Calculated properties

Within r²SCAN, tetragonal TiVN$_2$ (P4/mmm) (evaluated at temperature T = 300 K) (remark: metallic, and in good metals electrons carry most of the heat; the lattice part leaves out scattering by electrons, so may be too high) is found to have a lattice thermal conductivity (κ$_l$) along [100] of 35 W/(m K), a κ$_L$ along b of 35 W/(m K) and a phonon thermal conductivity parallel to c of 38 W/(m K).
Within r²SCAN, hexagonal BaYSi$_4$N$_7$ (P6$_3$mc) is found to have a one-dimensional rms displacement of Ba atoms at 298 K of 0.068 Å, a one-dimensional rms displacement of Y atoms at 298 K of 0.057 Å, a one-dimensional rms displacement of Si atoms at 298 K of 0.054 Å and a one-dimensional rms displacement of N atoms at 298 K of 0.067 Å.
Within r²SCAN, monoclinic AgGaOS (P2$_1$/c) (remark: has imaginary modes) is found to have an optical dielectric constant of 5.39, an ionic permittivity of 4.21, a refractive index n of 2.32, an optical anisotropy Δn of 0.205, a sub-bandgap reflectance of 0.158 and an α$_e$ of 10.4 Å³ per formula unit.
tetragonal MgMn$_3$Te$_4$ (P$\bar{4}$m2) was studied in r2SCAN+rVV10 and PBEsol+U, where its position of the strongest infrared absorption band equals 189 cm^-1, its IR intensity of the most intense mode equals 503 km/mol, its total integrated IR intensity equals 1349 km/mol and its highest longitudinal-optic (LO) polar mode frequency equals 296 cm^-1.
Within r2SCAN+U, Cu2NiO4 (C2/c) is found to have a volume of 9.7 A^3/atom.
monoclinic FeGa$_2$(PO$_4$)$_3$ (C2) was studied in r2SCAN+U and HSE06, where its low-frequency dielectric constant equals 5.8.
Within r²SCAN, orthorhombic PON (I2$_1$2$_1$2$_1$) is found to have an E above hull of 0.0 meV atom⁻¹, a cohesive energy of 4.96 eV per atom and a calculated density of 2.71 g/cc.
monoclinic Y$_2$NBr$_2$Cl (C2/m) (evaluated at temperature T = 300 K) was studied in r2SCAN+rVV10, where its cubic anharmonic force as a percentage of the harmonic force at classical thermal displacements equals 16, its four-phonon scattering as a percentage of all scattering of heat-carrying phonons equals 5 and its off-diagonal contribution to lattice thermal conductivity in percent equals 4.
PbFCl-type TbOCl was studied in r²SCAN, where its average on-site force constant of Tb equals 213 N/m, its average on-site force constant of O equals 200 N/m and its average on-site force constant of Cl equals 66 N/m.
spinel CdCr$_2$Se$_4$ was studied in r²SCAN, where its upper limit of the phonon spectrum equals 289 cm^-1, its average phonon frequency equals 169 cm^-1, its first-moment Debye temperature equals 325 K, its largest phonon band gap equals 16 cm^-1, its phonon zero-point energy E$_{ZP}$ equals 31.5 meV atom⁻¹ and its c$_v$ at 298 K equals 0.308 kJ/(kg K). Experiment gives it a Debye temperature of 360 K (spinel, 90 K).
rhombohedral KYO$_2$ (R$\bar{3}$m) (evaluated at temperature T = 600 K) was studied in r²SCAN, where its κ$_L$ equals 4.1 W/(m K), its lattice thermal conductivity κ$_{pure}$ of isotopically pure material equals 4.1 W/(m K), its lattice contribution to the thermal conductivity with 100 nm grains equals 3.4 W/(m K), its thermal diffusivity of the lattice equals 1.7 mm²/s, its volumetric heat capacity at constant volume equals 2.48 MJ/(m³ K) and its anharmonic phonon linewidth as a percentage of phonon frequency (weighted by heat capacity) equals 4.1.
Within r2SCAN+rVV10, trigonal WMoTe$_2$Se$_2$ (P3m1) is found to have an upper limit of the phonon spectrum of 325 cm^-1, a zone-center wavenumber ν$_{LO}$ of the highest longitudinal mode of 325 cm^-1, an average phonon frequency of 173 cm^-1, a first-moment Debye temperature of 331 K, a largest phonon band gap of 13 cm^-1 and a phonon zero-point energy E$_{ZP}$ of 32.1 meV atom⁻¹.
orthorhombic MnAl$_2$TeO$_8$ (Cmmm) (evaluated at temperature T = 300 K) was studied in r2SCAN+U, where its lattice thermal conductivity (κ$_l$) along [100] equals 40 W/(m K), its κ$_L$ along b equals 23 W/(m K) and its phonon thermal conductivity parallel to c equals 46 W/(m K).
cubic Mn$_{15}$O$_{20}$Br$_6$ (Fm$\bar{3}$m) (evaluated at temperature T = 600 K) was studied in r2SCAN+U (remark: These force constants put the top of the spectrum at 667 cm⁻¹, where frozen waves give 708, so the fit is doubtful), where its median mean free path of heat carriers equals 29 nm, its median phonon group velocity (heat-carrying modes) equals 3.2 km s⁻¹ and its median phonon lifetime (heat-carrying modes) equals 9.3 ps.
Within r2SCAN+U, the Zr 3d5/2 core level of ZrVO4 (P2/c) is found to have a core-level binding energy referenced to the VBM of 181.33 eV.
K2ZnSiSe4 (Fddd) was studied in r2SCAN+rVV10, where its vibrational free energy F$_{vib}$ at T = 50 K equals 27 meV atom⁻¹, its vibrational free energy F$_{vib}$ at T = 100 K equals 21 meV atom⁻¹, its vibrational free energy F$_{vib}$ at T = 200 K equals -5 meV atom⁻¹, its vibrational free energy F$_{vib}$ at T = 298 K equals -41 meV atom⁻¹, its vibrational free energy F$_{vib}$ at T = 600 K equals -195 meV atom⁻¹ and its vibrational free energy F$_{vib}$ at T = 1000 K equals -459 meV atom⁻¹.
monoclinic Cs$_4$IrO$_4$ (C2/m) (evaluated at temperature T = 300 K) was studied in r²SCAN, where its lattice thermal conductivity along the a axis within a single 100 nm grain equals 0.67 W/(m K), its κ$_L$ ∥ b (within one 100 nm grain) equals 1.0 W/(m K) and its intragranular κ$_{lat}$ along the c axis (grain size 100 nm) equals 0.66 W/(m K).
Within r²SCAN, monoclinic Cu$_2$ZnSiSe$_3$S (Cm) is found to have a one-dimensional rms displacement of Cu atoms at 0 K of 0.053 Å, a one-dimensional rms displacement of Zn atoms at 0 K of 0.049 Å, a one-dimensional rms displacement of Si atoms at 0 K of 0.048 Å, a one-dimensional rms displacement of Se atoms at 0 K of 0.041 Å and a one-dimensional rms displacement of S atoms at 0 K of 0.050 Å.
vacancy-ordered double perovskite Rb2ZrCl6 (Fm-3m) was studied in r2SCAN and r2SCAN+rVV10, where its optical dielectric constant equals 2.94, its ionic permittivity equals 3.75, its refractive index n equals 1.72, its optical anisotropy Δn equals 0.000, its sub-bandgap reflectance equals 0.069 and its α$_e$ equals 23.8 Å³ per formula unit.
Within r2SCAN+rVV10, monoclinic Ba$_2$AlGeP (P2$_1$/m) (evaluated at temperature T = 300 K) is found to have a phonon frequency below which 50% of the heat is carried of 36 cm^-1 and a phonon frequency below which 90% of the heat is carried of 103 cm^-1.
Within r2SCAN+rVV10, monoclinic HfZrSeS$_5$ (Pm) (evaluated at temperature T = 300 K) is found to have a median group velocity v$_g$ of the heat carriers in the most thermally resistive direction of 1.6 km s⁻¹ and a median τ of heat-carrying phonons along the direction of lowest κ of 74 ps.
tetragonal Sc$_4$TiN$_5$ (I4/mmm) was studied in r²SCAN, where its one-dimensional rms displacement of Sc atoms at 0 K equals 0.037 Å, its one-dimensional rms displacement of Ti atoms at 0 K equals 0.042 Å and its one-dimensional rms displacement of N atoms at 0 K equals 0.051 Å.
orthorhombic Cu$_2$V$_2$O$_7$ (Fdd2) was studied in r²SCAN, where its centroid of the Cu-projected phonon DOS equals 189 cm^-1, its centroid of the V-projected phonon DOS equals 406 cm^-1 and its centroid of the O-projected phonon DOS equals 431 cm^-1.
orthorhombic K$_2$PdS$_2$ (Immm) (evaluated at temperature T = 600 K) was studied in r²SCAN, where its lattice thermal conductivity (κ$_l$) along [100] equals 3.2 W/(m K), its κ$_L$ along b equals 0.97 W/(m K) and its phonon thermal conductivity parallel to c equals 0.92 W/(m K).